According to transition-state theory on ωB97M-V//r2SCAN+rVV10, the reaction O-[C3H9Si]* + Hf(MeCp)2Me2 → O-Hf(MeCp)2Me* + [C3H9Si]Me (Hf(MeCp)2Me2 = dimethylbis(methylcyclopentadienyl)hafnium) at a full inhibitor layer of (dimethylamino)trimethylsilane (bound by SiMe3(NMe2) + H* → SiC3H9* + C2H7N; 2.8 per nm²), less one molecule per cell, on a-SiO2 (4.1 OH/nm²) (1.45 nm² cell, gas at 10 Pa) (remark: not checked against measurements; a higher saddle may lie on the way; from a constrained structure, not a true saddle; one patch of a glass that a learned potential made; the slab has a lower form; with estimated vibrations) has a lg(k/s⁻¹) for the reaction starting from the adsorbed state, 250 °C of -19.7.